Simulation summary

We ran r2SCAN on Bi migration by the vacancy mechanism in MoSi2 [I4/mmm] (on Si's site, paired with a vacancy of Si) (remark: this method missed its lab check; may not be converged with the cell's size) and found that its Q at fixed vacancy concentration is -0.17 eV.

We ran r2SCAN+rVV10//rev-vdW-DF2 on solid Cd(C6H12N2)(Me)2 (C6H12N2 has SMILES C1CN2CCN1CC2) (crystal of discrete molecules packed in Pnma, primitive cell of 4 f.u.) (remark: the same calculation in rev-vdW-DF2 missed its lab check on differences between like compounds; melting and decomposition are ignored; a very soft mode may overstate the entropy and pressure) and found that its log10 of the vapor pressure in Pa at 25 °C is -4.8, its log10 of the vapor pressure in Pa at 75 °C is -1.9, its log10 of the vapor pressure in Pa at 125 °C is 0.3, its log10 of the vapor pressure in Pa at 175 °C is 2.0 and its subl. temp. (VP = 1 mmHg) is 452 K.

We ran HISS on an O vacancy with added N near the interface of amorphous HfO2 on amorphous InGa3Zn2O8 (2.0 Å into the amorphous HfO2 from interface 1) (remark: one site in one model; the defect moves or rebonds away from this site; includes a wider rearrangement of the stack; the same calculation in HSE06 missed its lab check) and found that its Fermi level above the amorphous InGa3Zn2O8 VBM at which charge states +5 and +4 have equal formation energy is 2.31 eV.

We ran PBE0-D3(BJ)/SMD//B3LYP-D4 with no outer waters on the aqueous conversion of [Co(C2H3O2)3(H2O)3]⁻ (octahedral, quartet, ligand bound by 3 carboxyl O) to [Co(C2H3O2)3(H2O)]⁻ (octahedral, quartet, ligand bound by 5 carboxyl O) (balanced by liquid water; ligand, in any protonation state: acetate) (remark: not checked against measurements) and found that its standard Gibbs energy change at 25 °C is -11.6 kJ mol⁻¹.

We ran HSE06 on substitutional erbium on the aluminum site (Er_Al) in rhombohedral LaAlO3 [R-3c] and found that its shortest Er–O separation, defect charge +1 is 2.10 angstrom, its displacement of Er from the lattice site in charge state +1 is 0.04 angstrom, its shortest Er–O separation, defect charge 0 is 2.11 angstrom and its displacement of Er from the lattice site in charge state 0 is 0.00 angstrom.

When a Ga atom (bonded to 4 O at 1.86 to 1.91 Å) in amorphous In-Ga-O with In:Ga = 1:2 (sample 7, generated by quenching, no defect introduced) is calculated with HSE06 on r2SCAN geometries (remark: such values missed their lab check; a learned potential made the glass; the sign means little, as η is near 1), the nuclear quadrupole coupling constant C_Q of ⁷¹Ga is 16.3 MHz.

We ran HSE06 on the carbon-germanium pair (C_O–Ge_In) in bixbyite In2O3 [Ia-3] (minimum-energy configuration at every charge state) (remark: not checked against measurements) and found that its ΔE_f (q = +3, E_F = E_VBM) at a hydrostatic volume change ΔV/V_0 = -1.5% is 158 meV, its ΔE_f (q = +3, E_F = E_VBM) at a hydrostatic volume change ΔV/V_0 = +1.5% is -171 meV, its ΔE_f at -2% biaxial strain in the (001) plane, lowest-energy defect orientation, q = +3, E_F = E_VBM is 200 meV, its ΔE_f at +2% biaxial strain in the (001) plane, lowest-energy defect orientation, q = +3, E_F = E_VBM is -234 meV, its formation energy at -1% strain under [110] uniaxial stress relative to the unstrained crystal, charge state +3, energetically most favourable orientation, Fermi level at the valence band maximum is -73 meV and its formation energy at +1% strain under [110] uniaxial stress relative to the unstrained crystal, charge state +3, energetically most favourable orientation, Fermi level at the valence band maximum is -126 meV.

We ran r2SCAN+rVV10 on vacancy-compensated Na-doped Pca2₁ Hf0.5Zr0.5O2, Na on 6.25% of cation sites and vacancies on 4.69% of O sites (zero pressure, one Hf15Zr15Na2O61 SQS) and found that its average transverse effective charge Z*_T of Na is 1.12 e, its average transverse effective charge Z*_T of Hf is 5.12 e, its average transverse effective charge Z*_T of Zr is 5.27 e and its average transverse effective charge Z*_T of O is -2.59 e.

We ran ωB97M-V//r2SCAN+rVV10 on the reaction O-H* + O-Ni(iPr-amd)* → (O)2Ni* + HiPr-amd (later ligand exchange; following O-H* + Ni(iPr-amd)2 → O-Ni(iPr-amd)* + HiPr-amd; the grafted Ni is bonded to one O of the surface; iPr-amd = N,N'-diisopropylacetamidinato) on amorphous SiO2 surface with an OH density of 4.1 nm⁻² (1.45 nm² supercell) (remark: not checked against measurements; one patch of a glass that a learned potential made) and found that its E_rxn to the isolated products, best site sampled is 1.97 eV.

We ran HSE06 on the arsenic dangling bond backed by one indium and two gallium atoms in the vicinity of the Al2O3/In0.5Ga0.5As(110) interface (1.1 Å into the In0.5Ga0.5As from interface 2, the lower (110) face of In0.5Ga0.5As against Al2O3, total charge 0, reaction: As-H → bare As + H in a nearby bond) (remark: one path at one site in one model; the bonds that change differ from those named; not checked against measurements) and found that its E_a (forward) is 0.92 eV.

When an O atom (bonded to 2 In and 2 Zn; 2.90 Å from the defect) at an O vacancy (charge 0; the missing O was bonded to 2 In and 1 Zn; nearest metals In at 1.5 Å, In at 1.9 Å, Zn at 2.1 Å, Zn at 3.6 Å and In at 3.6 Å) in amorphous In-Zn-O with In:Zn = 2:1 is calculated with r2SCAN (remark: not checked against measurements; a learned potential made the glass; includes a lasting rearrangement of the glass; with the core hole its sign may differ), the initial-state O 1s binding energy relative to the average for oxygen in the defect-free film is -0.07 eV and the defect-induced initial-state shift in the O 1s binding energy of the same atom is 0.12 eV.

We ran HSE06 on r2SCAN geometries on an In atom (bonded to 4 O and 1 H; to 5 O without the defect; 1.91 Å from the defect) at an O vacancy holding one H (charge +1; as H on metal; the missing O was bonded to 3 In and 1 Ga; nearest metals In at 2.0 Å, In at 2.1 Å, Ga at 2.1 Å, In at 2.7 Å and Ga at 3.7 Å) in amorphous In-Ga-O with In:Ga = 3:1 (remark: such values missed their lab check, which had only other elements; a learned potential made the glass) and found that its ¹¹⁵In quadrupolar coupling constant C_Q is 143 MHz.

We ran harmonic transition-state theory on RPBE//rev-vdW-DF2 on the reaction Rh(acac)(cod)* → Rh(CH3C(O)CHC(CH2)O)(cod)* + H* on Rh(211) (acac: acetylacetonate, cod: 1,5-cyclooctadiene) and found that its log10(k_1/s⁻¹), forward step, T = 200 °C is 7.7, its log10(k_1/s⁻¹), forward step, T = 300 °C is 8.6, its log10(k_1/s⁻¹), forward step, T = 400 °C is 9.2, its log10 of the reverse rate coefficient in s⁻¹ per surface site at 300 °C, for unit coverages of the reacting species is 5.3 and its log10 of the reactive uptake coefficient per gas-surface collision at T = 300 °C is -8.7.

We ran r2SCAN on a Ga atom (bonded to 4 O; 2.77 Å from the defect) at interstitial H (charge +1; as a hydroxyl; nearest metals Zn at 2.2 Å, Zn at 2.6 Å, Ga at 2.7 Å, Ga at 2.8 Å and In at 2.9 Å) in amorphous In-Ga-Zn-O (In:Ga:Zn = 1:2:1) (remark: such values missed their lab check; a learned potential made the glass) and found that its nuclear quadrupole coupling constant C_Q of ⁷¹Ga is 25.2 MHz and its electric field gradient asymmetry parameter is 0.73.

When Ta substituting for W at the (211) twin boundary in C11b WSi2 (one solute atom per 0.85 nm²) is calculated with r2SCAN (remark: not checked against measurements), the Rice-Wang embrittlement energy per solute atom, signed negative for embrittlers and positive for cohesion enhancers, solute at its lowest-energy site on either fracture surface is 0.25 eV, the segregation-induced change in ideal work of fracture per unit area, solute at its most stable site on either fracture surface is 0.05 J m⁻² and the free-surface segregation energy ΔE_seg^FS in WSi2, relative to the solute on a substitutional bulk site, for the most stable site on either fracture surface (negative = segregation favored) is -0.04 eV.

We ran r2SCAN+rVV10//rev-vdW-DF2 on CO(ad) on Ir(211) precovered with the same species at an areal density of 7.3 nm⁻² (supercell area of 1.09 nm²) (remark: the same calculation in rev-vdW-DF2 missed its lab check on clean surfaces; the layer rearranges into a higher form than its reference, and a lower one may exist; the layer has a lower arrangement that the search missed) and found that its surface binding energy of the adsorbate, E_b (negative if bound) is -2.24 eV and its change in adsorbate binding energy from the clean surface (positive = weakened, negative = strengthened) is 0.47 eV.

When the reaction O-H* + Sn(hmds)2 → O-Sn(hmds)* + SiMe3(NHSiMe3) (first ligand exchange; hmds = bis(trimethylsilyl)amido) on hydroxylated rutile SnO2(110) with 4.7 on-top OH and 4.7 bridging OH per square nanometre (1.29 nm² supercell) is calculated with r2SCAN+rVV10 (remark: not checked against measurements; sensitive to the slab's thickness), the reactant adsorption energy (negative if bound) is -1.26 eV and the energy change from the separated reactants to the separated products, at the energetically preferred site found is -1.69 eV.

When a single Pt atom adsorbed at an A-type, square-microfaceted step of Au(111) is calculated with transition-state theory on PBEsol with r2SCAN+rVV10's prefactor (remark: the same calculation in r2SCAN+rVV10 missed its lab check on barriers), the k_edge per path for hopping along the step foot (T = 25 °C) is 0.031 s⁻¹, the k_edge per path for hopping along the step foot (T = 100 °C) is 20 s⁻¹, the k_edge per path for hopping along the step foot (T = 250 °C) is 32000 s⁻¹ and the k_edge per path for hopping along the step foot (T = 400 °C) is 1.9e+06 s⁻¹.

When the gas-phase protolysis ZrF3I + HI → ZrF2I2 + HF is calculated with ωB97X-D3(BJ), the r(Zr–F) of the reacting bond in the first reactant is 1.89 angstrom, the Mayer bond order (MBO) of the reactive Zr–F bond in the first reactant is 0.95, the atomic charge of Zr in the first reactant from Hirshfeld population analysis is 0.88 e, the length of the hydrogen–iodine bond that reacts in the second reactant is 1.61 angstrom and the second-reactant Mayer bond order for the H–I bond that undergoes reaction is 0.99.

When a single Ir adatom at an A step (with a square microfacet) of Pt(111) is calculated with transition-state theory on r2SCAN+rVV10 with PBEsol's prefactor (remark: this method missed its lab check on barriers; functionals disagree on its spin; the slab's magnetism may be an artefact; the prefactor is assumed, and may be tenfold off), the rate constant k(25 °C) per path for descent of the step by the exchange mechanism is 1.6e+10 s⁻¹, the rate constant k(100 °C) per path for descent of the step by the exchange mechanism is 4.6e+10 s⁻¹ and the rate constant k(250 °C) per path for descent of the step by the exchange mechanism is 1.5e+11 s⁻¹.

We ran PBEsol ΔSCF on r2SCAN+rVV10 geometries on a Co atom (in C11H10Co2O5; bonded to 4 C, and to 3 Al of the surface) of the adsorbed product of the step CCTBA → CO* + C11H10Co2O5* (CCTBA dissociates at its Co-C bond) on clean Al(111) surface (surface concentration Γ = 0.91 nm⁻²) (remark: its lab check passed, but had no case like this; its calibration, in a metal, may not carry over; the product may have lower forms; less sure for a transition metal in a compound) and found that its binding energy of the Co 2p3/2 photoemission line (zero at the Fermi level, calibrated using one measured line) is 779.72 eV.

We ran PBEsol on HSE06 geometries on Al on Y's site next to Zr on Y's site in cubic Y2O3 [Ia-3] (charge 0, spin 1/2, on the Y site with 6 O at a mean 2.28 Å and the Y site with 6 O at a mean 2.28 Å, about C1 symmetry, nucleus: Zr with 6 O at 2.01 to 2.23 Å, part of the defect, 6.01 Å from the atom with the most spin) (remark: hardly checked against measurements for such a metal; the isotropic part is numerically unsure by about 3 MHz; the isotropic part lacks core polarization) and found that its ⁹¹Zr Fermi contact term A_iso is -1.02 MHz.

When interstitial B in MgZn7Se8 [F-43m] (an ordered alloy) is calculated with G0W0 from r2SCAN + r2SCAN relaxation energies (remark: a lower state may be missing; the host's gap may be too narrow; not converged with the cell's size; not checked against measurements), the trap level E_t − E_v (0/−) is 2.54 eV.

We ran RPBE//rev-vdW-DF2 on Al(CH3CH(CH2)CH3)(Me-amd) adsorbed on Al-terminated Ni2Al3(10-11) (Me-amd: N,N'-dimethylacetamidinate) (remark: the same calculation in rev-vdW-DF2 missed its lab check) and found that its ΔE_f [Al(s), CH4(g), NH3(g), H2(g) reference] is 6.82 eV.